crystal & symmetry & method & result \\
\hline
BiAgBa$_{2}$ & Fm-3m, cubic & r²SCAN+rVV10 & valence-band separation E$_{v1}$ − E$_{v2}$ 1.31 eV \\
PdLa$_{2}$Si$_{3}$ & Fmmm, orthorhombic & DFT (r2SCAN) & EFG tensor eigenvalue V$_{zz}$ for Pd 12.7 ×10²¹ V/m²; EFG asymmetry parameter η at the Pd site 0.03; absolute value of the nuclear quadrupole coupling constant of palladium 202 MHz; highest zero-field quadrupole resonance frequency of the Pd nuclei 60.7 MHz \\
Zn$_{8}$RhCa$_{3}$ & R3m, rhombohedral & DFT (r2SCAN) & formation energy from the elements -0.26 eV per atom \\
TlPbAcBr6 & P42nm & r²SCAN+rVV10 & formation energy relative to the convex hull 120 meV/atom; atomisation energy per atom 3.54 eV per atom; ρ 5.03 g/cm^3; SOC-corrected formation energy -1.463 eV per atom \\
Y4Ni4Bi3Sb5 & P-4m2 & DFT (r2SCAN) & Y 4d PDOS at E$_{F}$ (states/eV/Y atom) 0.50; Ni 3d PDOS at E$_{F}$ (states/eV/Ni atom) 0.68; Bi 6s PDOS at E$_{F}$ (states/eV/Bi atom) 0.037; Bi 6p PDOS at E$_{F}$ (states/eV/Bi atom) 0.34; Sb 5s PDOS at E$_{F}$ (states/eV/Sb atom) 0.019; Sb 5p PDOS at E$_{F}$ (states/eV/Sb atom) 0.37 \\
Ba2MnO4 & Pna21 & r²SCAN+U & closest Mn–O contact distance 1.76 angstrom; closest Ba–O contact distance 2.62 angstrom \\
copper(I) hexafluoroarsenate & P-31c, trigonal & r²SCAN shifted to the HSE06 gap & long-wavelength refractive index 1.89; electronic contribution to the dielectric constant 3.56; optical constant n at 589 nm 2.10; long-wavelength refractive-index anisotropy 0.104; refractive-index anisotropy at 589 nm 0.331; E$_{onset}$ (direct absorption, α = 1/μm) 1.63 eV \\
La3SbN2 & Pmmn & DFT (r2SCAN) & EFG tensor eigenvalue V$_{zz}$ for Sb -4.75 ×10²¹ V/m²; EFG asymmetry parameter η at the Sb site 0.45; absolute value of the nuclear quadrupole coupling constant of antimony 62.3 MHz; highest zero-field quadrupole resonance frequency of the Sb nuclei 18.0 MHz; EFG tensor eigenvalue V$_{zz}$ for N -0.91 ×10²¹ V/m²; EFG asymmetry parameter η at the N site 0.71 \\